Computed values

DFT-r2SCAN predicts that Zr3Ni4Sb4 in I-42m has an average Bader volume per Zr atom of 14.5 Å3, an average Bader volume per Ni atom of 16.3 Å3 and an average Bader volume per Sb atom of 28.1 Å3.